r²SCAN+D3(BJ)-ATM run on ordered Mg0.2Cd0.8S0.6Te0.4 (I-4m2, #119), (1 0 0)-oriented surface, 6.5-Å-thick slab finished: theoretical smallest direct gap = 1.624 eV
HLE17 run on ZrRhAs (F-43m, #216) finished: theoretical smallest direct gap = 1.475 eV
DFT-HSE06 run on Sr2Ta2O7 (C2/m, #12), (1 1 0)-oriented surface, 16.7-Å-thick slab finished: theoretical smallest direct gap = 5.515 eV; vs observed: bulk Sr2Ta2O7 (Cmcm): band gap = 4.5 eV
N12-SX run on MgCd2Se3 (P-3m1, #164), (11-20)-oriented surface, 7.9-Å-thick slab finished: theoretical smallest direct gap = 1.185 eV
HLE16 run on HfS (I41md), (110) surface, 13.1 Å film (remark: doubtful: the gap is so narrow that the bands may be crossed or inverted) finished: theoretical smallest direct gap = 0.182 eV
r²SCAN+SOC run on CsAlH2 (Cmcm), (100) surface, 5.9 Å film finished: theoretical smallest direct gap = 0.932 eV
DFT-r2SCAN run on Cd2HgS2Te (I-4m2, #119), (1 0 0)-oriented surface, 10.8-Å-thick slab finished: theoretical smallest direct gap = 1.082 eV
HISS run on Bi2O2Se (C2/c), (001) surface, 8.6 Å film finished: theoretical smallest direct gap = 3.122 eV
SG4 run on In2GaTeSe2 (Cm) finished: theoretical smallest direct gap = 0.467 eV
DFT-PBEsol run on Pb2Sn2HgS5 (Cm, #8), (0 1 0)-oriented surface, 6.2-Å-thick slab finished: theoretical smallest direct gap = 0.674 eV
N12-SX run on Al2Si2O7 (P21/c, #14) finished: theoretical smallest direct gap = 7.624 eV
DFT-r2SCAN run on GaAlAsSb (R3m) (remark: doubtful: the gap is so narrow that the bands may be crossed or inverted) finished: theoretical smallest direct gap = 0.090 eV
DFT-HSE06 run on ordered In0.5Ga0.5As0.5Sb0.5 (P2221, #17), (1 1 0)-oriented surface, 8.6-Å-thick slab finished: theoretical smallest direct gap = 1.475 eV
MS0 run on BaV2O6 (C2/m, #12), (0 1 0)-oriented surface, 5.6-Å-thick slab finished: theoretical smallest direct gap = 3.506 eV
HISS run on Na4CdAs2 (R-3m, #166), (11-20)-oriented surface, 12.8-Å-thick slab finished: theoretical smallest direct gap = 1.087 eV
DFT-r2SCAN run on Ge2Si (P2/m, #10), (1 0 0)-oriented surface, H-terminated 10.3 Å slab finished: theoretical smallest direct gap = 1.511 eV